Simulation summary

[SevenNet-l3i5+D3(BJ) (machine-learned potential)] orthorhombic YGeNO2 (space group Imma): formation energy = -1.9 eV per atom